Calculated properties

InGaZnO4 quenched into the amorphous state at 3 K ps⁻¹, O atom (bonded to 1 In, 1 Ga and 2 Zn; 3.07 Å from the defect) at an O vacancy (charge +2; the missing O was bonded to 1 In, 1 Ga and 2 Zn; nearest metals Zn at 2.1 Å, Zn at 2.3 Å, In at 2.5 Å, Zn at 3.0 Å and Ga at 3.1 Å)
functional: HSE06 on r2SCAN geometries
remark: such values missed their lab check; a learned potential made the glass; includes a lasting rearrangement of the glass
electric quadrupole coupling constant C_Q of the O-17 nucleus: -1.73 MHz